1. trigonal CsAgZrF6 (P312), neutral Ar interstitial, 27-atom simulation cell, with respect to the elemental phases: r2SCAN meta-GGA ΔE_f 0.18 eV
2. tetragonal Y2SiSe (P4/mmm), neutral Si vacancy, 32-atom simulation cell, with respect to the elemental phases: MS-B86bl (remark: doubtful: it includes the strain energy of another functional's geometry) ΔE_f 1.45 eV
3. Mg3Y3IrCuZn (P3), neutral Mg vacancy, 27-atom cell, from the pure elements: HSE06 hybrid DFT (remark: doubtful: it includes the strain energy of another functional's geometry) ΔE_f 1.49 eV
4. triclinic HfZr2Pd4As4 (P1), neutral Zr vacancy (5-fold site), 33-atom simulation cell, with respect to the elemental phases: PET-OMat-S (machine-learned potential) ΔE_f 2.66 eV
5. hexagonal Sr2PdCuAs2 (P-6m2), neutral As-on-Cu antisite, 24-atom simulation cell, with respect to the elemental phases: PET-MAD-S 1.6 (machine-learned potential) ΔE_f 0.43 eV
6. HfTa2Si2 (P4/mbm), neutral Si-on-Hf antisite, 40-atom cell, from the pure elements: r2SCAN+SOC ΔE_f 3.35 eV
7. triclinic Tl2SiSe3 (P-1), neutral Se vacancy (site 2 of 3), 36-atom simulation cell, with respect to the elemental phases: optB86b-vdW (remark: doubtful: it includes the strain energy of another functional's geometry) ΔE_f 1.93 eV
8. orthorhombic TaIr5 (Cmmm), neutral Ir-on-Ta antisite, 36-atom simulation cell, Ta-rich chemical potentials: r2SCAN meta-GGA ΔE_f 3.79 eV
9. monoclinic ordered InAs0.2Sb0.8 (Cm), neutral In-on-Sb antisite (site 3 of 4), 30-atom simulation cell, with respect to the elemental phases: SevenNet-0 (machine-learned potential) ΔE_f 0.78 eV
10. trigonal ordered Hf0.625Zr0.375C (P3m1), neutral C vacancy (site 8 of 8), 48-atom simulation cell, with respect to the elemental phases: rev-vdW-DF2 (remark: doubtful: it includes the strain energy of another functional's geometry) ΔE_f 1.07 eV
11. rhombohedral Y2SnC (R-3m), neutral C vacancy, 28-atom simulation cell, with respect to the elemental phases: MACE-MPA-0 (machine-learned potential) ΔE_f 1.03 eV
12. triclinic ordered GaP0.625As0.375 (P1), neutral P vacancy (site 5 of 5), 32-atom simulation cell, with respect to the elemental phases: r2SCAN meta-GGA ΔE_f 3.76 eV
13. tetragonal Co5Se8 (I-4m2), neutral Co vacancy (6-fold site), 26-atom simulation cell, Se-rich chemical potentials: mBEEF (remark: doubtful: it includes the strain energy of another functional's geometry) ΔE_f 1.38 eV
14. rhombohedral La3SeO3 (R-3), neutral La self-interstitial, 28-atom simulation cell, with respect to the elemental phases: r2SCAN+D4 ΔE_f 3.93 eV
15. trigonal In2Te (P-3m1), neutral In-on-Te antisite, 54-atom simulation cell, In-rich chemical potentials: OFR2 (remark: doubtful: it includes the strain energy of another functional's geometry) ΔE_f 0.53 eV
16. PuCo2Si2 (Fmmm), neutral Co-on-Pu antisite, 30-atom cell, from the pure elements: PET-OMat-S (machine-learned potential) ΔE_f 3.47 eV
17. Ni2HfGe2 (P4/nmm), neutral Ni vacancy (4-fold site), 40-atom cell, from the pure elements: PET-OMat-S (machine-learned potential) ΔE_f 0.83 eV
18. tetragonal Ti4Fe3Pd (P4/mmm), neutral Ti-on-Fe antisite (site 2 of 3), 32-atom simulation cell, with respect to the elemental phases: MACE-MPA-0 (machine-learned potential) ΔE_f 1.20 eV
19. tetragonal NbW3Mo2 (P4/mmm), neutral Mo vacancy, 24-atom simulation cell, with respect to the elemental phases: DFT (PBEsol) ΔE_f 3.68 eV
20. tetragonal gallium mononitride (P42/mnm), neutral Cu interstitial, 32-atom simulation cell, Ga-rich chemical potentials: SOGGA11 (remark: doubtful: it includes the strain energy of another functional's geometry) ΔE_f 4.20 eV
21. monoclinic In5Ga2P3Sb4 (Cm), neutral P vacancy (site 2 of 3), 42-atom simulation cell, with respect to the elemental phases: r2SCAN meta-GGA ΔE_f 2.13 eV
22. In4GaB2As7 (Imm2), neutral In vacancy (site 1 of 2), 28-atom cell, from the pure elements: r2SCAN+rVV10 ΔE_f 2.72 eV
23. In7PAs4Sb2 (P1), neutral As-on-In antisite (site 4 of 7), 28-atom cell, from the pure elements: r2SCAN meta-GGA ΔE_f 1.96 eV
24. trigonal TaWV2S8 (P3m1), neutral W-on-vanadium antisite (site 2 of 2), 36-atom simulation cell, with respect to the elemental phases: PET-OMat-S (machine-learned potential) (remark: doubtful: it includes the strain energy of another functional's geometry) ΔE_f 0.20 eV
25. tetragonal ordered Ga0.75Al0.25Sb (P-4m2), neutral Sb vacancy (next to 2 Al and 2 Ga), 32-atom simulation cell, with respect to the elemental phases: DFT (PBEsol) ΔE_f 2.96 eV
26. triclinic Ga2Al5P4As3 (P1), neutral H interstitial, 28-atom simulation cell, with respect to the elemental phases: HSE06 hybrid DFT (remark: doubtful: it includes the strain energy of another functional's geometry) ΔE_f 2.19 eV
27. tetragonal Cr2Co (I4/mmm), neutral Co vacancy, 27-atom simulation cell, Co-rich chemical potentials: SevenNet-0 (machine-learned potential) ΔE_f 1.36 eV
28. rhombohedral Ti3CoS6 (R-3), neutral Ti vacancy (site 1 of 2), 30-atom simulation cell, with respect to the elemental phases: r2SCAN+rVV10 (remark: doubtful: it includes the strain energy of another functional's geometry) ΔE_f 4.49 eV
29. tetragonal HfAg3 (P4/nmm), neutral Ag vacancy (site 2 of 3), 32-atom simulation cell, Hf-rich chemical potentials: r2SCAN meta-GGA ΔE_f 0.59 eV
30. orthorhombic Ba2VN3 (Cmcm), neutral vanadium vacancy, 36-atom simulation cell, with respect to the elemental phases: r2SCAN+rVV10 ΔE_f 11.79 eV
31. H3OBr, neutral Br vacancy in a sheet, 35-atom simulation cell, with respect to the elemental phases: r2SCAN meta-GGA ΔE_f 4.03 eV
32. In7N2P2Sb3 (R3m), neutral In vacancy (site 5 of 7), 42-atom cell, from the pure elements: r2SCAN+SOC (remark: doubtful: it includes the strain energy of another functional's geometry) ΔE_f 1.25 eV